DFT results

| crystal | case | functional | remark | result |
|---|---|---|---|---|
| Ru(0001) slab with an ordered (2×2) overlayer of O adatoms in threefold hcp positions (¼ monolayer) | Cl atom (bonded to 3 Ru of the surface) of reacted SiMe3Cl (split into C3H9Si (on O) and Cl (on Ru)), adsorbate coverage of 0.99 per nm² | r²SCAN ΔSCF on r²SCAN+rVV10 geometries | its lab check passed, but had no case like this; other products may be lower | BE(Cl 2p3/2) relative to the Fermi edge with single-line experimental calibration 198.55 eV |
| Ta3 adsorbed on clean wurtzite ZnO(101̄0) | lowest-energy motif found, surface reactions not excluded | rev-vdW-DF2 | the same calculation in r2SCAN+rVV10 missed its lab check; may include a change of the surface itself; it reacts with the surface, and a lower structure may well be missing | average adatom–adatom binding energy per atom of the cluster, isolated-adatom reference (positive = attractive) 0.79 eV; E_form per atom (vs. bulk metal) -0.68 eV; mean adsorption energy per atom relative to free atoms (positive = exothermic) 8.94 eV |
| Al(111)-supported Ta3 cluster | lowest-energy geometry found, no chemical reaction with the support | GGA-PBEsol | the same calculation in r2SCAN+rVV10 missed its lab check; includes a reaction with the surface | E_detach (one atom to an isolated adatom) 2.69 eV |
| wurtzite Al0.75Sc0.25N with La on 16.7% of the cation sites | (0001) film at 0% biaxial strain, one quasi-random Al28Sc12La8N48 cell, uniform polarization reversal through the layered hexagonal structure | HSE06 on r²SCAN+rVV10 geometries | - | computed E_gap (at the transition state) 2.56 eV |
| amorphous Si₃N₄ surface with 4.3 NH₂ nm⁻² and 4.3 NH nm⁻² | reaction CHO2* + H2 → HCOOH + H* at a full inhibitor layer of HCOOH (bound by HCOOH + NH2* → CHO2* + NH3; 4.3 per nm²), at a gas pressure of 10 Pa, in a 1.16 nm² simulation cell | transition-state theory on HSE06-D3(BJ)//r²SCAN+rVV10 | r2SCAN+rVV10 missed its lab check on layers' densities and losses; its edge-sharing tetrahedra may be unusually reactive; one patch of a glass that a learned potential made; the slab has a lower form | Arrhenius parameter E_a for the rate constant from the adsorbed state at 250 °C 1.98 eV; log10 of the rate constant from the adsorbed state in s⁻¹ at 250 °C -8.6; lg(k_rev/s⁻¹), T = 250 °C 2.3; log10 of the reactive sticking coefficient at 250 °C -21.4 |
| amorphous InGaZnO4 (cooled at 3 K/ps) | O atom (bonded to 2 In, 1 Ga and 1 Zn; 3.87 Å from the defect) at an O vacancy holding one H (charge -1; as H on metal; the missing O was bonded to 1 In, 1 Ga and 2 Zn; nearest metals Zn at 1.6 Å, Zn at 1.9 Å, Ga at 2.2 Å, In at 2.6 Å and Ga at 3.0 Å) | HSE06 on r²SCAN geometries | such values missed their lab check; a learned potential made the glass; metals trap two of the electrons, and in HSE06 such forms are almost never as stable as charge +1 | nuclear quadrupole coupling constant C_Q of ¹⁷O -2.59 MHz |
| diamond cubic elemental silicon | interstitial Mg atom (Mgᵢ), lowest-energy state along the hop path | HSE | the same calculation in r2SCAN missed its lab check | defect relaxation volume in charge state +2 at E_F = E_VBM 13.8 Å³; relaxation volume at charge +2, Fermi level at the bottom of the conduction band 8.1 Å³ |
| NH₂/NH₃-terminated AlN(0001), with NH₂ on 3/4 and NH₃ on 1/4 of the topmost Al atoms | reaction Ru(cymene)(chd) → Ru(cymene)* + chd (Ru(cymene)(chd) = (1,3-cyclohexadiene)(p-cymene)ruthenium), slab cell with a surface area of 1.00 nm² | r²SCAN+rVV10 | this method missed its lab check on barriers; a lower path may exist; from a constrained structure, not a true saddle; the polar slab has an unscreened field | apparent activation energy relative to the separated reactants 2.11 eV |
| amorphous SiO₂ surface bearing 4.1 OH groups per nm² | reaction O-H* + HfCl4 → O-HfCl3* + HCl at a full inhibitor layer of 1,3-diisopropylimidazol-2-ylidene (bound by IiPr + H* → C9H17N2*; 0.7 per nm²), slab cell with a surface area of 1.45 nm² | optB88-vdW//r²SCAN+rVV10 | not checked against measurements; one patch of a glass that a learned potential made; the slab has a lower form | apparent activation energy relative to the separated reactants -1.28 eV; activation barrier relative to the adsorbed state 1.08 eV; increase in TS energy caused by the inhibitor, relative to the uninhibited surface, each at its best site -0.59 eV; reaction energy to the adsorbed products, relative to the separated reactants -2.19 eV; E(separated products) − E(separated reactants) -1.78 eV |
| 2×1-reconstructed Si(001) with unrebonded SB steps, otherwise H-terminated | reaction CH3* + H* → CH4(g) (recombinative desorption) at two neighbouring atoms of a step's edge (Ge-CH3 and Ge-H), lateral cell area of 4.73 nm² | rev-vdW-DF2//r²SCAN+rVV10 | r2SCAN+rVV10 missed its lab check on barriers; a spin crossing wasn't calculated; a state with two lone dangling bonds may have a lower, spin-polarized form; its electronic state is in doubt | ΔE‡_rev (adsorbed products) 1.20 eV |
| WOI(a) → WI(a) + O(a) on the Si-terminated (112) face of the tetragonal polymorph of WSi₂ | - | harmonic transition-state theory on RPBE//rev-vdW-DF2 | the surface itself rearranges; the saddle has no imaginary mode on a rigid slab; the barrier may be too low, as DFT didn't follow the whole path | common logarithm of the rate constant of the back reaction in s⁻¹ per site, at 300 °C and unit coverages 2.8 |
| the gas-phase ion-pair formation e⁻ + HfMe4 → HfMe3⁺ + CH3⁻ + e⁻ | - | ωB97M-V//ωB97X-D3(BJ) | not checked against measurements | reaction threshold energy from thermochemistry at 0 K 9.71 eV |
| wurtzite GaN doped with 33.3% Y on the cation sites | (0001) film, +1% biaxial strain, one Ga₃₂Y₁₆N₄₈ SQS, single-domain | r²SCAN+rVV10 | - | frozen-ion piezoelectric stress coefficient e33 -0.74 C/m2; internal-relaxation part of the piezoelectric stress coefficient e33 2.78 C/m2; elastic stiffness coefficient C33, clamped-ion contribution 327 GPa |
| C dangling bond (backed by three Si, a C adatom over a second-layer C) near the interface of nitrided SiO2 on the polar faces of 4H-SiC | 0.5 Å into the amorphous SiO2 from interface 1, the Si face, (0001), of 4H-SiC against nitrided SiO2, total charge +1, reaction: C-H + H on an anion → bare C + H2 | r²SCAN + harmonic transition-state theory | one path at one site in one model; the bonds that change differ from those named; an end point may not be fully relaxed; more than one step, with one saddle converged; only H's modes are counted; no tunnelling; the same calculation in HSE06 missed its lab check | reverse H/D kinetic isotope effect at 125 °C 1.8; reverse H/D kinetic isotope effect at 400 °C 1.7 |
| an O vacancy with added F near the interface of amorphous SiO2 on amorphous InGaZnO4 (model 2) | 0.4 Å into the amorphous SiO2 from interface 1 | TASK | one site in one model; a metastable level in HSE06; the same calculation in HSE06 missed its lab check | Fermi level above the amorphous InGaZnO₄ VBM at which charge states 0 and -1 have equal formation energy 1.70 eV |
| amorphous HfO₂ surface bearing 6.7 OH groups per nm² | tetrakis(ethylmethylamido)hafnium adsorbed on a full inhibitor layer of trimethoxy(propyl)silane (bound by Si(nPr)(OMe)3 + H* → SiC5H13O2* + CH4O; 2.5 per nm²), slab cell with a surface area of 1.19 nm² | r²SCAN+rVV10 | one patch of a glass that a learned potential made | d_min(H_molecule–H_inhibitor) 2.16 Å; z-position of the precursor Hf relative to the top heavy atom of the undisturbed layer 2.7 Å; net Bader charge of the adsorbed molecule 0.00 e |
| amorphous In-Ga-Zn oxide (In:Ga:Zn = 2:2:1) | Ga atom (bonded to 4 O at 1.81 to 1.90 Å) (the higher in coupling of 2 such), defect-free, quenched sample 3 | r²SCAN | such values missed their lab check; a learned potential made the glass | ⁷¹Ga quadrupole coupling C_Q (eQV_zz/h) 18.4 MHz; quadrupolar asymmetry 0.44 |
| amorphous Al₂O₃ surface bearing 7.2 OH groups per nm² | reaction O-H* + MoCp2H2 → O-MoH2(C5H5)* + CpH (MoCp2H2 = bis(cyclopentadienyl)dihydridomolybdenum), at a gas pressure of 10 Pa, in a 1.11 nm² simulation cell | transition-state theory on ωB97M-V//r²SCAN+rVV10 | r2SCAN+rVV10 missed its lab check on sticking probabilities; one patch of a glass that a learned potential made; the slab has a lower form | Arrhenius parameter E_a for the rate constant from the adsorbed state at 250 °C 2.03 eV; log10 of the rate constant from the adsorbed state in s⁻¹ at 250 °C -6.9; lg(k_rev/s⁻¹), T = 250 °C 7.0; log10 of the reactive sticking coefficient at 250 °C -13.6 |
| reaction Ti(C2H5)CpCl2* → Ti(C2H4)CpCl2* + H* on Al-terminated Al3Ti(110) | - | rev-vdW-DF2 | this method puts whole depositions too far uphill; a bond is so stretched that an adsorbate may be little more than its pieces | surface reaction energy ΔE, each adsorbate in its own cell 0.46 eV |
| reaction Al(CH₃CH(CH₂)CH₃)Cl₂* → AlCl₂* + CH₃CH(CH₂)CH₃* on Al/Ir-terminated IrAl(110) | - | harmonic transition-state theory on RPBE//rev-vdW-DF2 | an earlier saddle may be higher | log10 k_f(200 °C) in s⁻¹ 10.8; log10 k_f(300 °C) in s⁻¹ 11.1; log10 k_f(400 °C) in s⁻¹ 11.2; common logarithm of the rate constant of the back reaction in s⁻¹ per site, at 300 °C and unit coverages 8.0; log10 of the reactive sticking probability at 300 °C -0.9 |
| Ru_i in amorphous Ta₄N | initially placed in the largest voids and relaxed, averaged over sites | PBEsol on r²SCAN geometries | the same calculation in r2SCAN missed its lab check; a learned potential made the glass; single hops understate the barrier to diffusion | minimum single-hop barrier 1.89 eV; E_sol at the saddle point of the easiest hop, referenced to bulk Ru 1.28 eV |
| O_i defect in amorphous In-Zn oxide, cation ratio In:Zn = 5:1 | charge -2, as an oxide ion, with O bonded to Zn at 2.14 Å, In at 2.20 Å, In at 2.23 Å, In at 2.27 Å | r²SCAN | a learned potential made the glass | harmonic wavenumber of the highest localised defect vibration (host immobilised) 456 1/cm; q_Bader of that O -1.30 e |
| ZrO₂:Sc (Pca2₁, 6.25% cation-site substitution, 1.56% of O sites vacant for charge balance) | polar-phase (111) in-plane lattice, ε_∥ = -3%, this phase in its lowest-energy epitaxial orientation, single quasirandom Zr₃₀Sc₂O₆₃ supercell | GGA-PBEsol | not checked against measurements | smallest pseudocubic lattice constant 5.005 Å; middle pseudocubic lattice parameter 5.038 Å; longest pseudocubic lattice constant 5.177 Å |
| clean Pt(111) surface | one impact of a neutral 4 eV Xe atom, angle to normal: 45°, impact parameters: 0.94 Å and 1.90 Å (two top-layer Pt atoms), slab temperature: 0 K, time: at max. force on projectile | r²SCAN | not checked against measurements; one trajectory, not a mean | potential energy change ΔE_pot from the resting slab and far-off projectile 1.14 eV |
| slab model of the monoclinic Hf₀.₅Zr₀.₅O₂ (001) surface (P21/c, free-standing, 6 cation layers) | Hf and Zr on alternating planes, each surface covered with 3 H₂O per 27 Å² cell | r²SCAN+rVV10 | not checked against measurements; some molecules are loosely bound and turn easily; sensitive to the arrangement of H | layer-averaged cation Bader charge (cation layer 1, numbered from the side with the higher vacuum level) 2.68 e; layer-averaged cation Bader charge (cation layer 2, numbered from the side with the higher vacuum level) 2.66 e; layer-averaged cation Bader charge (cation layer 3, numbered from the side with the higher vacuum level) 2.66 e; layer-averaged cation Bader charge (cation layer 4, numbered from the side with the higher vacuum level) 2.66 e; layer-averaged cation Bader charge (cation layer 5, numbered from the side with the higher vacuum level) 2.66 e; layer-averaged cation Bader charge (cation layer 6, numbered from the side with the higher vacuum level) 2.66 e |
| disilicon dinitride oxide | O knock-on, sinoite phase, lattice parameters c < b < a, knock-on atom bound to 2 Si, supercell of 200 atoms at 0 K, launched roughly 3° from [01̄0] and 100° from head-on toward a bonded neighbour | r²SCAN molecular dynamics | this method missed its lab check in oxides; from the kinematics of one head-on collision with a free atom | minimum incident Xe ion energy to transfer the threshold displacement energy (any surviving defect) 32.3 eV; minimum incident electron energy to transfer the threshold displacement energy (any surviving defect) 84.2 keV |
| cyclo[CCCHCHCH]* to CCHCHCHC* over Si-terminated Mo₃Si(110) | - | optB88-vdW//rev-vdW-DF2 | not checked against measurements | surface reaction energy ΔE, each adsorbate in its own cell 0.17 eV |
| Al(C₂H₅)Br(ads) → Al(C₂H₅)(ads) + Br(ads) on Al₃Sc(111) with mixed Al/Sc termination | - | harmonic transition-state theory on RPBE//rev-vdW-DF2 | - | log10 k_f(200 °C) in s⁻¹ 11.6; log10 k_f(300 °C) in s⁻¹ 11.8; log10 k_f(400 °C) in s⁻¹ 11.9; common logarithm of the rate constant of the back reaction in s⁻¹ per site, at 300 °C and unit coverages 11.6 |
| an isolated pair of neutral Al and Cd atoms | lowest electronic state found, spin-unrestricted | scalar-relativistic r²SCAN | - | N↑ − N↓ at 0.5 Å separation 1; N↑ − N↓ at 0.6 Å separation 1; N↑ − N↓ at 0.7 Å separation 1; N↑ − N↓ at 0.8 Å separation 3; N↑ − N↓ at 0.9 Å separation 3; N↑ − N↓ at 1 Å separation 3 |
| gas-phase dissociative ionization e⁻ + MgCp(SMe) → MgCp⁺ + SMe + 2 e⁻ | - | ωB97M-V//ωB97X-D3(BJ) | not checked against measurements | reaction threshold energy from thermochemistry at 0 K 9.77 eV |
| an isolated pair of neutral P and La atoms | lowest electronic state found, spin-unrestricted | scalar-relativistic r²SCAN | - | expectation value of the total spin-squared operator S² at r = 0.25 Å 6.00; expectation value of the total spin-squared operator S² at r = 0.3 Å 1.00; expectation value of the total spin-squared operator S² at r = 0.35 Å 0.00; expectation value of the total spin-squared operator S² at r = 0.4 Å 0.00; expectation value of the total spin-squared operator S² at r = 0.45 Å 0.00; expectation value of the total spin-squared operator S² at r = 0.5 Å 2.01 |
| the aqueous cleavage of the Si-O bond of Si(NH2)2(OH)-OSiH3 (a cluster model of silicon oxynitride) by F⁻ | 3 further explicit waters, etchant at 1 mol/L, associative path | ωB97M-V/SMD//B3LYP-D4 | this method missed its lab check | electronic energy of the entrance-channel complex relative to the separated-reactant asymptote -52.9 kJ/mol; electronic energy of the first transition state (Si-F bond formation) relative to the separated reactants -22.5 kJ/mol; electronic energy ΔE of the addition intermediate referenced to the free reactants -58.2 kJ/mol; electronic energy of TS2 (Si-O bond cleavage) relative to the separated reactants -6.4 kJ/mol; electronic energy of the post-reaction complex with respect to the separated reactants -71.9 kJ/mol |